Calculated properties

Crystal; Symmetry; Theory; Result
Tl2CdGeTe4; I-42m, no. 121; HSE06; theoretical smallest valence-to-conduction band separation at the same k-point 0.76 eV
In4SnSe8; R3m; r2SCAN+rVV10; "D_calc 5.74 g/cm³; E_hull (compound itself excluded from the hull) 12 meV per atom; crystal binding energy relative to isolated atoms 3.33 eV per atom"